Computed values

When CuAu-ordered GaAs<sub>0.5</sub>P<sub>0.5</sub> in P-4m2, #115 is calculated with HSE06 hybrid DFT (remark: doubtful: it includes the strain energy of another functional's geometry), the energy of mixing from GaP and GaAs in the F-43m structure is 7.575 meV/atom.